Simulation summary

formula  space group  system  functional  remark  result
Sb2 Sc3 Te1  C2/c  -  MACE-MPA-0 (machine-learned potential)  -  formation energy -1.04 eV per atom
N4 Nb1 Zr4  I4/m  neutral Zr interstitial (Zr(i)), calculated in a cell of 36 atoms  r²SCAN  -  largest shift of a host atom 1.846 Å
LaRhGa  P4/nmm  -  GGA-PBEsol  -  volume 21.7 Å³ per atom
Nb1 Si8 Ta2 W1  P2/m  neutral Nb-on-Ta antisite defect (NbTa) (site 1 of 2), 24-atom cell, μi = μi(pure element)  HSE  doubtful: it includes the strain energy of another functional's geometry  formation energy -0.19 eV
CoCu3Al  I4mm  -  SevenNet-0 (machine-learned potential)  doubtful: it relaxed to a cell whose proportions differ from the given one's by over 8%  formation energy -0.03 eV per atom
Fe2 Ga1 Ni1  P4/mmm  -  GGA-PBEsol  -  density of states within about 0.4 eV of the Fermi level 0.789 states/eV per atom; spin polarisation near the Fermi level -41.79 %; shear modulus (Hill average) 54.97 GPa; Young's modulus (Hill average) 150.4 GPa; elastic constant C11 213.9 GPa; elastic constant C12 203.1 GPa
Al4 In1 P3 Sb2  Cm  Ge substituting for Sb (GeSb) (site 2 of 2), substitution level 1/6  r²SCAN  -  lattice constant a 13.54 Å; lattice constant b 4.050 Å; lattice constant c 10.11 Å; mean distance from the doped site to its 4 nearest neighbours 2.503 Å; change in volume per atom -1.517 %
(11-20)-oriented Cu1 Ge1 Ti1 surface  P63mc  slab thickness = 6.1 Å  r²SCAN  -  work function 4.52 eV